PBE gives a neutral germanium antisite on the silicon site (Ge(Si)) (next to 1 Ge, 4 Si and 5 W) in ordered WGe0.5Si1.5 (Cmmm) (24-atom host supercell, chemical potentials taken from the elemental phases) (remark: doubtful: it includes the strain energy of another functional's geometry) a formation energy of 0.82 eV.
PET-OMAD-S (machine-learned potential) gives ScInAlN3 (P3m1) a V/N of 10.7 Å³/atom.